First-principles data

bare (110) face of RuAl, surface Al atom (bonded to 6 Ru and 3 Al, and to Ti of the adsorbate; 0.1 Å below the adsorbate-free surface's top heavy atom; one of 2 alike) beside reacted TiCl4 (split into Cl3Ti (on Al and Ru) and Cl (on Al and Ru)), coverage 1.00 per nm²
functional: r2SCAN+rVV10
remark: other products may be lower
shortest bond length Al-Ru: 2.49 Å
longest bond length Al-Ru: 2.62 Å
shortest bond length Al-Al: 2.87 Å
longest bond length Al-Al: 2.97 Å
bond length Al-Ti (to the adsorbate): 3.09 Å